ScLaBiAlO6 in R3 by DFT-PBE (remark: doubtful) → harmonic mean of the directional hole effective masses 3.520 mₑ
CdMg3SeTe3 in Pmm2 by DFT-HSE06 → computed band gap 2.6 eV
TiSi in Cmmm by PET-MAD-S 1.6 (machine-learned potential) → lowest zone-centre optic mode frequency (negative when imaginary) 157.1 cm^-1
PbSi4CGe4 in Imm2, biaxially strained by +1% in the (001) plane by RPBE (remark: doubtful) → density of states within about 0.2 eV of the Fermi energy 0.123 states/eV per atom
Ga3P2N in Cmc21 by DFT-PBEsol → computed band gap 1.5 eV
ZrFeH2 in Cmmm, using the TiFeH2 cell parameters by DFT-PBEsol → density of states within about 0.4 eV of the Fermi energy 0.533 states/eV per atom, largest atomic spin magnetic moment 0.696 μB
SnGeSeTe in Pm by DFT (LDA) → volume per atom 26 Å^3/atom
TiNbO4 in P21, using the YNbO4 cell parameters by DFT-PBE → density of states within about 0.4 eV of the Fermi energy 0.500 states/eV per atom
NiCu in Pm-3m by DFT-PBE → volume per atom 11 Å^3/atom
LiTaO3 in P21/c by DFT-HSE06 → computed smallest direct gap 5.614 eV [experiment: LiTaO3 (R3c): smallest direct gap = 4.9 eV (298 K)]
CuAlSiSe4 in I-4, biaxially strained by -1.5% in the (001) plane by DFT (LDA) → computed band gap 1.8 eV
Ga2S2Te in I41md, -3.6% biaxial strain in (001), no Poisson relaxation by DFT-PBEsol → computed smallest direct gap 1.836 eV